Crystal  Symmetry  Case  Method  Remark  Change in fault energy per 1% of sites, estimated for a dilute random solid solution [mJ/m²]
gold  Fm-3m  Zn replacing Au at the coherent twin interface with (111) twin plane  r2SCAN (VASP)  this method missed its lab check  -0.9